Computed values

ordered In₀.₂₅Ga₀.₂₅Al₀.₅P [P4̄2m], Sn_In defect, 1 in 4 by DFT (LDA) -> substitution energy 1.2 eV
Sb2SSeTe [P-1], Br substituting for S, 1 in 6 by PET-OMat-S+D3(BJ) (machine-learned potential) -> substitution energy -0.3 eV
Ti<sub>2</sub>SSe<sub>3</sub> [P3m1, trigonal], Ta-for-Ti substitution (Ta<sub>Ti</sub>) (next to 6 Se), sublattice concentration 1/8 by PBE+D3(BJ) -> substitution energy 0.6 eV
GeSi<sub>5</sub>N<sub>8</sub> [Pm, monoclinic], S-for-N substitution (S<sub>N</sub>) (site 6 of 8), sublattice concentration 1/24 by DFT (r2SCAN) (remark: doubtful) -> substitution energy 5.5 eV
Hf<sub>3</sub>Zr<sub>2</sub>Se<sub>10</sub> [P-3m1, trigonal], Te-for-Se substitution (Te<sub>Se</sub>) (site 1 of 5), sublattice concentration 1/30 by r²SCAN+D3(BJ) -> substitution energy 0.9 eV
Ge5Si3 [P3m1], Bi substituting for Ge (site 4 of 5), 1 in 45 by DFT (PBEsol) (remark: doubtful: it includes the strain energy of another functional's geometry) -> substitution energy 1.3 eV
Y<sub>4</sub>As<sub>2</sub>S<sub>3</sub> [P-6m2, hexagonal], Sr-for-Y substitution (Sr<sub>Y</sub>) (10-fold site), sublattice concentration 1/12 by PET-OMAD-S (machine-learned potential) -> substitution energy 0.8 eV
chalcopyrite cadmium silicon arsenide, Al-for-Cd substitution (Al<sub>Cd</sub>), sublattice concentration 1/8 by DFT (r2SCAN) -> substitution energy 0.5 eV
Cd<sub>2</sub>InVAs<sub>4</sub> [I-4, tetragonal], Mg-for-Cd substitution (Mg<sub>Cd</sub>) (site 2 of 2), sublattice concentration 1/8 by PET-OMat-S (machine-learned potential) -> substitution energy -0.7 eV
Sc<sub>2</sub>InGa<sub>2</sub>N<sub>5</sub> [R3m, rhombohedral], Cd-for-Ga substitution (Cd<sub>Ga</sub>) (site 2 of 2), sublattice concentration 1/8 by SevenNet-l3i5+D3(BJ) (machine-learned potential) -> substitution energy 1.8 eV
Nb<sub>4</sub>As<sub>3</sub>P [C2, monoclinic], Se-for-As substitution (Se<sub>As</sub>) (site 2 of 2), sublattice concentration 1/12 by DFT (PBEsol) (remark: doubtful: it includes the strain energy of another functional's geometry) -> substitution energy -0.1 eV
ScAl3C3 [P63/mmc], Sn substituting for Al (4-fold site), 1 in 18 by DFT (r2SCAN) -> substitution energy 2.9 eV
gallium (Ga) [Cmce, orthorhombic], substitutional Sn (Sn<sub>Ga</sub>), sublattice concentration 1/32 by PBE+D3 (remark: doubtful: it includes the strain energy of another functional's geometry) -> substitution energy 0.2 eV
Pt5PdSi3 [C2], Au substituting for Pd, 1 in 4 by DFT (PBE) -> substitution energy 1.3 eV
SnGe<sub>13</sub>Si<sub>2</sub> [P3m1, trigonal], Bi-for-Ge substitution (Bi<sub>Ge</sub>) (site 8 of 13), sublattice concentration 1/39 by DFT (r2SCAN) (remark: doubtful: it includes the strain energy of another functional's geometry) -> substitution energy 1.5 eV
zinc aluminate (ZnAl<sub>2</sub>O<sub>4</sub>) [I4<sub>1</sub>/amd, tetragonal], In-for-Zn substitution (In<sub>Zn</sub>), sublattice concentration 1/4 by DFT (PBEsol) -> substitution energy 2.6 eV